Calculated properties

CuInW2O8 (space group P2) (-2% uniaxial strain along [001]) was studied in PET-OMAD-S+D3(BJ) (machine-learned potential), where its energy relative to the unstrained cell equals 2.408 meV/atom and its uniaxial stress, positive in tension equals -3.392 GPa.
HfTaNi6 (space group P-6m2) (-1% biaxial strain in the (11-20) plane) was studied in MACE-MPA-0 (machine-learned potential), where its energy relative to the unstrained cell equals 2.703 meV/atom and its mean in-plane stress, positive in tension equals -3.422 GPa.
Within rigid-ion Morse (force field), cubic SrTiO3 (space group Pm-3m) (+1.6% equibiaxial strain in (001), other strain components zero) is found to have an energy relative to the unstrained cell of 6.934 meV/atom and a mean in-plane stress, positive in tension of 5.505 GPa.
Ga2Al2SnO8 (space group C2/m) (-1% (001) biaxial strain) was studied in PBEsol, where its energy relative to the unstrained cell equals 2.352 meV/atom and its mean in-plane stress, positive in tension equals -3.081 GPa.
Within PET-OMat-S (machine-learned potential), Ti2Ni2Cu2Al9 (space group P3m1) (+3.38% shear strain between [0001] and [11-20]) is found to have an energy relative to the unstrained cell of 3.166 meV/atom and a shear stress of 1.953 GPa.
InS (space group P-6m2) (-1.5% (0001) biaxial strain) was studied in PBE+D3(BJ), where its energy relative to the unstrained cell equals 4.030 meV/atom and its mean in-plane stress, positive in tension equals -1.466 GPa.
Within CHGNet 0.3.0+D3(BJ) (machine-learned potential), a two-dimensional (2D) nanosheet of HfSeO (strained +0.5% along both in-plane axes) is found to have an energy relative to the unstrained cell of 0.521 meV/atom and a mean in-plane stress, positive in tension of 0.566 N/m.
Within PBEsol, YSc4N5 (space group Immm) (+1.5% shear deformation between [100] and [010]) is found to have an energy relative to the unstrained cell of 1.283 meV/atom and a shear stress of 2.311 GPa.
ordered Ba0.75Sr0.25O (space group Pm-3m) (+1.5% shear deformation between [110] and [001]) was studied in PET-OMat-S+D3(BJ) (machine-learned potential), where its energy relative to the unstrained cell equals 0.556 meV/atom and its shear stress equals 0.559 GPa.
Within PBEsol, PtNiGeSi (space group Pm) (+2% biaxial strain in the (100) plane) (remark: doubtful) is found to have an energy relative to the unstrained cell of 8.331 meV/atom.
Within r2SCAN, YSc2N3 (space group P-3m1) (-1% [0001] uniaxial strain) is found to have an energy relative to the unstrained cell of 1.465 meV/atom and a uniaxial stress, positive in tension of -3.760 GPa.
ordered Si0.5Ge0.5 (space group P3m1) (+1% [0001] uniaxial strain) was studied in Tersoff (force field), where its energy relative to the unstrained cell equals 1.050 meV/atom and its uniaxial stress, positive in tension equals 1.585 GPa.
Within MACE-MPA-0 (machine-learned potential), InPS4 (space group I-4) (-1.5% (100) biaxial strain) is found to have an energy relative to the unstrained cell of 1.470 meV/atom and a mean in-plane stress, positive in tension of -0.636 GPa.
Within PET-OMat-S (machine-learned potential), MgZnO2 (space group R3m) (+2.4% uniaxial strain along [11-20]) is found to have an energy relative to the unstrained cell of 2.762 meV/atom and a uniaxial stress, positive in tension of 3.019 GPa.
Within SevenNet-l3i5 (machine-learned potential), Nb5C2N3 (space group R-3m) (+1.2% (0001) biaxial strain) is found to have an energy relative to the unstrained cell of 3.530 meV/atom and a mean in-plane stress, positive in tension of 4.170 GPa.
CdZnSSe (space group P3m1) (-2.25% biaxial strain in the (0001) plane) was studied in PET-OMat-S (machine-learned potential), where its energy relative to the unstrained cell equals 7.372 meV/atom and its mean in-plane stress, positive in tension equals -2.179 GPa.
ordered CuAl0.5Ga0.5O2 (space group P-3m1) (-2.4% equibiaxial strain in (10-10), other strain components zero) was studied in PBE, where its energy relative to the unstrained cell equals 19.78 meV/atom and its mean in-plane stress, positive in tension equals -12.50 GPa.
Within vdW-DF2, SiO2 (space group Pna2_1) (-1.5% (001) biaxial strain) is found to have an energy relative to the unstrained cell of 1.538 meV/atom and a mean in-plane stress, positive in tension of -1.103 GPa.
ordered W0.5Mo0.5 (space group P2/m) (+3% (001) biaxial strain) was studied in EAM (force field), where its energy relative to the unstrained cell equals 42.61 meV/atom and its mean in-plane stress, positive in tension equals 13.86 GPa.
Within GFN1-xTB (tight binding), ordered Zr0.25Ti0.75O2 (space group P-4m2) (+0.75% [110] uniaxial strain) is found to have an energy relative to the unstrained cell of 0.280 meV/atom and a uniaxial stress, positive in tension of 1.092 GPa.
WMo3 (space group P2/m) (-0.75% biaxial strain in the (001) plane) was studied in SevenNet-l3i5 (machine-learned potential), where its energy relative to the unstrained cell equals 1.307 meV/atom and its mean in-plane stress, positive in tension equals -1.792 GPa.
Within MACE-MPA-0 (machine-learned potential), C (space group Fd-3m) (-1% [001] uniaxial strain) is found to have an energy relative to the unstrained cell of 1.228 meV/atom and a uniaxial stress, positive in tension of -6.877 GPa.
ordered Sb2Se0.75Te0.25 (space group P3m1) (-1.2% (0001) biaxial strain) was studied in PET-OMat-S (machine-learned potential), where its energy relative to the unstrained cell equals 1.928 meV/atom and its mean in-plane stress, positive in tension equals -0.857 GPa.
TiGeSi2N4O2 (space group P1) (+2.4% [010] uniaxial strain) was studied in PBEsol, where its energy relative to the unstrained cell equals 3.657 meV/atom and its uniaxial stress, positive in tension equals 3.788 GPa.